First-principles data

| formula | space group | functional | vibrational Helmholtz free energy at 50 K [meV/atom] | vibrational Helmholtz free energy at 100 K [meV/atom] | vibrational Helmholtz free energy at 200 K [meV/atom] | vibrational Helmholtz free energy at 298 K [meV/atom] | vibrational Helmholtz free energy at 600 K [meV/atom] | vibrational Helmholtz free energy at 1000 K [meV/atom] |
|---|---|---|---|---|---|---|---|---|
| rhombohedral SrMg3(CO3)4 | #155 | r2SCAN meta-GGA | 107 | 106 | 99 | 86 | 17 | -123 |
| monoclinic calcium metagermanate | #15 | r2SCAN meta-GGA | 69 | 68 | 59 | 43 | -43 | -211 |
| BaRu4Sb12 | Im-3 | r2SCAN meta-GGA | 25 | 20 | -2 | -35 | -182 | -437 |
| BaLa2S4 | Pnma | r²SCAN+rVV10 | 29 | 25 | 5 | -26 | -165 | -409 |
| monoclinic Mn2FeSbO6 | #14 | r²SCAN+U | 63 | 62 | 52 | 36 | -53 | -225 |
| tetragonal Ag6CrSiO8 | #141 | r2SCAN meta-GGA | 58 | 54 | 37 | 12 | -102 | -310 |
| orthorhombic MgPtSi | #62 | r2SCAN meta-GGA | 37 | 34 | 16 | -11 | -137 | -362 |
| G-phase Ta6Ni16Si7 | - | r2SCAN meta-GGA | 43 | 41 | 28 | 6 | -104 | -308 |
| YScS3 | Pnma | r2SCAN meta-GGA | 39 | 36 | 22 | -3 | -120 | -334 |
| MgP | P42/mnm | r2SCAN meta-GGA | 47 | 45 | 33 | 12 | -92 | -288 |
| hexagonal SrTiSi3O9 | #188 | r2SCAN meta-GGA | 90 | 89 | 81 | 68 | -5 | -153 |
| tetragonal BaAl2Te4 | #125 | r²SCAN+rVV10 | 26 | 19 | -7 | -45 | -202 | -470 |
| hexagonal barium zirconium trisilicate | #188 | r2SCAN meta-GGA | 87 | 86 | 77 | 62 | -15 | -169 |
| tetragonal CsIn3 | #119 | r2SCAN meta-GGA | 12 | 2 | -35 | -84 | -278 | -596 |
| orthorhombic dibismuth triselenide | - | r²SCAN+rVV10 | 18 | 10 | -21 | -63 | -236 | -526 |
| tetragonal Fe4Al3Si | #123 | r2SCAN meta-GGA | 50 | 49 | 39 | 21 | -75 | -261 |
| hexagonal Ta3Se4 | #176 | r2SCAN meta-GGA | 29 | 26 | 6 | -24 | -160 | -400 |
| Rb2USi4O12 | P-1 | r2SCAN meta-GGA | 83 | 80 | 68 | 50 | -39 | -209 |
| MgTi2O4 | Imma | r²SCAN+U | 69 | 68 | 62 | 49 | -28 | -185 |
| orthorhombic Ca2MgBi2 | #36 | r²SCAN+rVV10 | 23 | 16 | -10 | -48 | -208 | -479 |
| rhombohedral Ba3InRhO6 | #167 | r2SCAN meta-GGA | 50 | 47 | 34 | 12 | -94 | -293 |
| hexagonal cadmium(II) telluride | #181 | r²SCAN+rVV10 | 16 | 6 | -27 | -72 | -254 | -556 |
| tetragonal MgAs2O4 | #135 | r2SCAN meta-GGA | 68 | 67 | 57 | 41 | -45 | -214 |
| orthorhombic Rb2MnCrS4 | #70 | r²SCAN+rVV10 | 33 | 28 | 6 | -27 | -168 | -413 |